First-principles data

formula  symmetry  system  lab value  theory  calculated direct gap Eg,dir [eV]
β-Si3N4  No. 176  (0001) surface plane, 5.9 Å thick  bulk Si3N4 (c (cubic), Fd-3m): band gap 4.8 eV  HSE06@PBE  3.628
ordered ZnS0.5Se0.5  No. 160  (11-20) surface plane, 3.9 Å thick  -  PBE0@PBE  4.437